DFT results

crystal	space group	theory	calculated bandgap energy [eV]	expt.
AgNbO3	Pm-3m	HSE06	2.71	AgNbO3 (phase not stated): band gap = 2.7 eV